Calculated properties

We ran transition-state theory on r²SCAN+rVV10 on MoCl5 adsorbed on a full inhibitor layer of butanoic acid (bound by nPrCOOH + OH* → C4H7O2* + H2O; 3.4 per nm²), less one molecule per cell, on non-crystalline SiO₂ with 4.1 surface OH groups per square nanometer (surface cell area 1.45 nm², p = 10 Pa) (remark: not checked against measurements; one patch of a glass that a learned potential made; the slab has a lower form; with estimated vibrations) and found that its log10 of the equilibrium fractional coverage by the intact molecule, ignoring reactions (400 °C) is -5.2.
We ran transition-state theory on optB88-vdW//r²SCAN+rVV10 on butyl(dimethylamino)dimethylsilane adsorbed on W (110), bare (surface cell area 1.13 nm², p = 10 Pa) (remark: not checked against measurements; crowded by its periodic images) and found that its log10 of the equilibrium fractional coverage by the intact molecule, ignoring reactions (250 °C) is -1.9.
When HfCl4 adsorbed on a full inhibitor layer of bis(dimethylamino)dimethylsilane (bound by SiMe2(NMe2)2 → SiC4H12N* + C2H6N*; 1.1 per nm²) on TiN (100), bare (surface cell area 1.78 nm², p = 10 Pa) is calculated with transition-state theory on r²SCAN+rVV10 (remark: not checked against measurements; its electronic state is in doubt; with estimated vibrations), the log10 of the equilibrium fractional coverage by the intact molecule, ignoring reactions (250 °C) is 0.0.
When bis(cyclopentadienyl)cobalt adsorbed on non-crystalline Al₂O₃ with 7.2 surface OH groups per square nanometer (surface cell area 1.11 nm², p = 10 Pa) is calculated with transition-state theory on rev-vdW-DF2//r²SCAN+rVV10 (remark: not checked against measurements; one patch of a glass that a learned potential made; the slab has a lower form), the log10 of the equilibrium fractional coverage by the intact molecule, ignoring reactions (250 °C) is -6.4.
We ran transition-state theory on HSE06-D3(BJ)//r²SCAN+rVV10 on butanethiol adsorbed on amorphous Si3N4 with 4.3 F and 4.3 NH per nm² (1.16 nm² cell, gas at 10 Pa) (remark: not checked against measurements; one patch of a glass that a learned potential made; the slab has a lower form) and found that its log10 of the equilibrium fractional coverage by the intact molecule, ignoring reactions (250 °C) is -5.8.
When tricarbonyl(trimethylenemethane)ruthenium adsorbed on a full inhibitor layer of trichloro(propyl)silane (bound by Si(nPr)Cl3 → SiC3H7Cl* + 2 Cl*; 1.3 per nm²) on Ru (0001), bare (surface cell area 1.57 nm², p = 10 Pa) is calculated with transition-state theory on r²SCAN+rVV10 (remark: not checked against measurements; the inhibitors move aside, over an unknown barrier; with estimated vibrations), the log10 of the equilibrium fractional coverage by the intact molecule, ignoring reactions (250 °C) is -0.5.